[HSE06] Zn2SnSiN4 in Pmn21: calculated band gap = 2.6 eV
[HSE06] HfIn2 in Cmmm, orthorhombic, (010) surface plane, slab thickness = 20.2 Å: calculated band gap = 0.0 eV
[r²SCAN] Zr4P3O in Cmmm, orthorhombic: calculated band gap = 0.0 eV
[sX-LDA] In3Ga2P4Sb in Cm, monoclinic: calculated band gap = 0.0 eV